DFT results

| crystal | space group | system | theory | remark | result |
|---|---|---|---|---|---|
| NbSSe | - | point defect Br(Se) in a sheet, 14.3% Br | DFT-PBEsol | - | vertical height h between the lowest and highest atoms 3.276 Å; average nearest-neighbor distance at the 3-coordinate dopant site 2.674 Å; relative change in area per atom -0.091 % |
| tetragonal HfZrTi2O8 | No. 82 | neutral point defect Zr(Ti) (site 2 of 2), 24-atom cell, from the pure elements | DFT-PBE | - | defect formation energy -0.77 eV |
| cubic RuRh3 | No. 221 | - | LDA (VWN) | doubtful: it includes the strain energy of another functional's geometry | alloy formation energy referenced to the Fm-3m phases of ruthenium and rhodium 4.136 meV per atom |
| orthorhombic CoCuGe2 | No. 31 | (100) face, 3.5 Å film | DFT-PBEsol | - | density of states N(E) averaged over approximately E_F ± 0.2 eV 1.007 states/eV per atom |
| WC-type NbN | No. 187 | - | LDA+SOC | - | density of states N(E) averaged over approximately E_F ± 0.4 eV 0.137 states/eV per atom |
| MoVS3Se | P3m1 | P substituting for Se, 1 in 4 | PBE+D3(BJ) | doubtful | total spin magnetic moment of the cell 2.86 μ_B |
| orthorhombic TiNiGe | No. 62 | (100) face, 9.2 Å film | DFT-PBE | - | E_vac − E_F 2.84 eV |
| monoclinic Pb2SnGeS4 | No. 6 | two-dimensional crystal, 1 layer | rev-vdW-DF2 | - | average distance from each atom to its closest neighbor 2.592 Å; vertical height h between the lowest and highest atoms 8.494 Å; lattice constant a 4.033 Å; unit-cell parameter b 4.280 Å |